Calculated properties

[hybrid DFT (HSE06)] Ni3C in R-3c: softest optical mode frequency at q = 0 (negative if unstable) = 137.8 cm⁻¹
[GAM] Al in P6/mmm: softest optical mode frequency at q = 0 (negative if unstable) = -118.7 cm⁻¹
[hybrid DFT (HSE06)] tetragonal molybdenum digermanide: softest optical mode frequency at q = 0 (negative if unstable) = 190.2 cm⁻¹
[hybrid DFT (HSE06)] hexagonal Li5Pd in P-62m, No. 189: softest optical mode frequency at q = 0 (negative if unstable) = 120.3 cm⁻¹
[DFT-PBEsol] tetragonal ordered Mg0.4Zn0.6Te in I-4m2, No. 119, [110] axis strained uniaxially by +1.5%: softest optical mode frequency at q = 0 (negative if unstable) = 31.55 cm⁻¹, ε_∞ (isotropic average) = 7.526, zero-frequency electronic refractive index (directional average) = 2.743
[HISS] HfZnCuAl in F-43m: softest optical mode frequency at q = 0 (negative if unstable) = 140.5 cm⁻¹
[DFT (r2SCAN)] tetragonal PdPtNi2 in P4/mmm, No. 123: softest optical mode frequency at q = 0 (negative if unstable) = 124.0 cm⁻¹
[DFT (r2SCAN)] tetragonal VGeO4 in I-4, No. 82, [001] axis strained uniaxially by -1%: softest optical mode frequency at q = 0 (negative if unstable) = 134.2 cm⁻¹
[DFT-PBEsol] tetragonal ordered SnS0.8Se0.2 in I4/mmm, No. 139: softest optical mode frequency at q = 0 (negative if unstable) = 23.49 cm⁻¹
[DFT-PBEsol] Ta3AlC2 MAX phase, +1.5% [1-100] uniaxial strain, lateral dimensions fixed: softest optical mode frequency at q = 0 (negative if unstable) = 48.75 cm⁻¹
[rVV10] CaClI in P3m1: softest optical mode frequency at q = 0 (negative if unstable) = 103.0 cm⁻¹
[PET-MAD-S 1.6 (machine-learned potential)] rhombohedral ordered Al0.8Ga0.2N in R-3m, No. 166: softest optical mode frequency at q = 0 (negative if unstable) = 131.2 cm⁻¹, κ_l,avg (300 K) = 17.46 W/(m K), κ_L (⊥ c, 300 K) = 19.60 W/(m K), lattice thermal conductivity in the c direction at 300 K = 13.20 W/(m K), Tr(κ_L)/3 at 300 K with zero isotopic mass variance = 17.53 W/(m K)
[DFT-PBEsol] rhombohedral K2CdSnBr6 in R3, No. 146: softest optical mode frequency at q = 0 (negative if unstable) = 33.20 cm⁻¹, ε_∞ (isotropic average) = 4.464, zero-frequency electronic refractive index (directional average) = 2.113
[DFT-PBEsol] Ta4NbW5 in P4/mmm: softest optical mode frequency at q = 0 (negative if unstable) = 42.04 cm⁻¹
[DFT (LDA)] rhombohedral SrSnS2 in R-3m, No. 166, constrained to the SrPbS2 lattice: softest optical mode frequency at q = 0 (negative if unstable) = 64.37 cm⁻¹
[DFT (r2SCAN)] Cu2ZnTiS4 in I-42m: softest optical mode frequency at q = 0 (negative if unstable) = 75.39 cm⁻¹
[HSE06+D3(BJ)] triclinic CuC2NH2Br in P-1, No. 2, ε_biax = -1.2% in the (010) plane: softest optical mode frequency at q = 0 (negative if unstable) = 45.46 cm⁻¹
[DFT (r2SCAN)] rhombohedral K4HgSb2 in R-3m, No. 166: softest optical mode frequency at q = 0 (negative if unstable) = 23.94 cm⁻¹, κ_l,avg (300 K) = 0.847 W/(m K), κ_L (⊥ c, 300 K) = 0.855 W/(m K), lattice thermal conductivity in the c direction at 300 K = 0.831 W/(m K), Tr(κ_L)/3 at 300 K with zero isotopic mass variance = 0.849 W/(m K)
[EAM (force field)] tetragonal Au4Pd3 in I4/mmm, No. 139: softest optical mode frequency at q = 0 (negative if unstable) = 40.09 cm⁻¹
[DFT-PBEsol] tetragonal SrHfPd2 in P4/mmm, No. 123: softest optical mode frequency at q = 0 (negative if unstable) = 64.95 cm⁻¹, phonon-limited basal-plane resistivity at 300 K = 13.54 uOhm cm, phonon contribution to the c-axis resistivity at 300 K = 19.81 uOhm cm, dimensionless electron–phonon coupling λ_el-ph = 0.238, electronic mean free path at T = 300 K = 9.727 nm
[MACE-MPA-0 (machine-learned potential)] tetragonal TiNb5W2Al4 in I4mm, No. 107 (remark: doubtful: the cells may differ in a second way, such as a distortion that only some of them made, so their differences needn't come from the stated change): softest optical mode frequency at q = 0 (negative if unstable) = -96.27 cm⁻¹
[DFT (r2SCAN)] VMnIrNi in Pmmm, +2% uniaxial strain along [100] (remark: doubtful): softest optical mode frequency at q = 0 (negative if unstable) = 148.8 cm⁻¹
[DFT (r2SCAN)] Rb2PdH6 in Fm-3m: softest optical mode frequency at q = 0 (negative if unstable) = 76.47 cm⁻¹, ε_∞ (isotropic average) = 2.658, zero-frequency electronic refractive index (directional average) = 1.630, extraordinary minus ordinary refractive index = 0.000
[vdW-DF3-opt2] tetragonal YFe2Si2 in I4/mmm, No. 139: softest optical mode frequency at q = 0 (negative if unstable) = 163.5 cm⁻¹
[PET-OMAD-S (machine-learned potential)] In7P6Sb in R3m: softest optical mode frequency at q = 0 (negative if unstable) = 23.69 cm⁻¹
[hybrid DFT (HSE06)] trigonal KNaCu2Se2 in P-3m1, No. 164, (0001) biaxial strain, ε_∥ = -3%, ε_⊥ = 0: softest optical mode frequency at q = 0 (negative if unstable) = 53.34 cm⁻¹
[PET-OMat-S (machine-learned potential)] orthorhombic ScHf4Ti in Amm2, No. 38, ε_biax = +2.4% in the (100) plane: softest optical mode frequency at q = 0 (negative if unstable) = 85.89 cm⁻¹
[r2SCAN+D3(BJ)] 1T-palladium diselenide, P = 4 GPa (remark: doubtful: the k-mesh, or the interpolation on it, may be too coarse): softest optical mode frequency at q = 0 (negative if unstable) = 122.1 cm⁻¹
[DFT (r2SCAN)] cubic LuPd4In in F-43m, No. 216: softest optical mode frequency at q = 0 (negative if unstable) = -64.77 cm⁻¹
[DFT-PBEsol] tetragonal LaRuSn in P4/nmm, No. 129: softest optical mode frequency at q = 0 (negative if unstable) = 73.65 cm⁻¹, phonon-limited basal-plane resistivity at 300 K = 104.1 uOhm cm, phonon contribution to the c-axis resistivity at 300 K = 84.36 uOhm cm, dimensionless electron–phonon coupling λ_el-ph = 0.634, electronic mean free path at T = 300 K = 2.007 nm
[DFT-PBEsol] tetragonal SrGaInS4 in P4/nbm, No. 125: softest optical mode frequency at q = 0 (negative if unstable) = 52.18 cm⁻¹, ε_∞ (isotropic average) = 5.859, zero-frequency electronic refractive index (directional average) = 2.421, extraordinary minus ordinary refractive index = 0.318
[DFT (r2SCAN)] orthorhombic In4PNSb2 in Amm2, No. 38: softest optical mode frequency at q = 0 (negative if unstable) = 34.65 cm⁻¹